| Formula | Space group | Method | Shear modulus G [GPa] | Young's modulus E [GPa] |
|---|---|---|---|---|
| Fe5Pt6Ge | Immm | r2SCAN meta-GGA | 81 | 215 |
| Pd2Te3 | R-3m | r2SCAN+rVV10 | 28 | 74 |
| bilayer strontium ruthenate | I4/mmm | r2SCAN meta-GGA | 81 | 207 |
| Sb₂TeSe₂ | R3̄m | r2SCAN+rVV10 | 21 | 53 |
| melilite-type Ba₂FeGe₂O₇ | - | r2SCAN meta-GGA | 33 | 87 |
| Gd₅Ni₂Bi | I4/mcm | r2SCAN meta-GGA | 16 | 44 |
| Ba₃In₂O₆ | I4/mmm | r2SCAN meta-GGA | 42 | 110 |
| Cd₁₂Zn₃GeSe₁₆ | I4̄3m | r2SCAN+rVV10 | 12 | 33 |
| magnesium antimonate | P4₂/mnm | r2SCAN+rVV10 | 107 | 272 |
| Ca3PbSe4 | Pmmm | r2SCAN meta-GGA | 33 | 82 |
| B1 scandium monosulfide | - | DFT (PBEsol) | 58 | 149 |
| TaRu₃ | Pm3̄m | DFT (PBEsol) | 146 | 378 |